Calculations on a free-standing 2D crystal of monoclinic Cl2 Mn1 O2 Sn2 [C2/m] (1 monolayer) with vdW-DF-cx (remark: not the ground state; doubtful: it includes the strain energy of another functional's geometry) yield a formation energy of -1.29 eV per atom. Calculations on a sheet of Ti2PSe2 [R-3m] (1 layer) with LDA (remark: doubtful: it includes the strain energy of another functional's geometry) yield a formation energy of -1.20 eV per atom. With r2SCAN, we obtain for monoclinic Mn1 Ni1 O7 V2 [C2] (remark: not the ground state) a formation energy of -2.23 eV per atom. With PET-OMat-S (machine-learned potential), we obtain for hexagonal Al1 Cu3 La2 [P6₃/mmc] a formation energy of -0.26 eV per atom. Calculations on rhombohedral In2 S2 Se1 [R3̄m] with PBEsol (remark: doubtful: it includes the strain energy of another functional's geometry) yield a formation energy of -0.54 eV per atom. With vdW-DF-C09, we obtain for tetragonal Ag2 Ge1 Mg1 O4 [I4̄] a formation energy of -1.39 eV per atom. Calculations on Ti6GeSi2 [P-62m] with PBEsol yield a formation energy of -0.71 eV per atom. Calculations on rhombohedral As2 Pt1 Rb4 [R3̄m] with r2SCAN yield a formation energy of -0.50 eV per atom. With PBEsol, we obtain for Zr2Nb2BiSb [Cmcm] a formation energy of -0.41 eV per atom. With HSE06, we obtain for monoclinic Hf3 N6 Ta1 Ti2 [C2/m] (remark: doubtful: it includes the strain energy of another functional's geometry) a formation energy of -1.64 eV per atom. Calculations on tetragonal Cu1 Hf1 Ti1 [P4/mmm] with r2SCAN yield a formation energy of -0.12 eV per atom. Calculations on monoclinic Ca1 O6 Sr5 [C2/m] with r2SCAN yield a formation energy of -3.04 eV per atom. Calculations on rhombohedral Ag2 As2 Ca1 Li2 [R3̄m] with PET-OMAD-S (machine-learned potential) yield a formation energy of -0.63 eV per atom. Calculations on tetragonal Mo4 V3 [I4/mmm] with LDA (remark: doubtful: it includes the strain energy of another functional's geometry) yield a formation energy of -0.13 eV per atom. With PET-OMat-S (machine-learned potential), we obtain for orthorhombic Co1 Ni1 Pt2 [Pmm2] a formation energy of -0.06 eV per atom. With PET-OMat-S+D3(BJ) (machine-learned potential), we obtain for monoclinic As4 Br4 S3 Se1 [Cm] (remark: doubtful: it relaxed to a cell whose proportions differ from the given one's by over 8%) a formation energy of -0.44 eV per atom.